Calculated properties

a-InGaZnO4, Zn atom (bonded to 4 O; 2.74 Å from the defect) at interstitial H (charge -1; as H on metal; nearest metals In at 1.8 Å, In at 2.0 Å, Ga at 2.7 Å, Zn at 2.7 Å and Zn at 3.0 Å); r²SCAN (remark: such values missed their lab check; a learned potential made the glass; usually not the lowest form at this charge; includes a lasting rearrangement of the glass); zinc-67 quadrupolar coupling C_Q: 17.7 MHz; quadrupolar asymmetry parameter ηQ: 0.60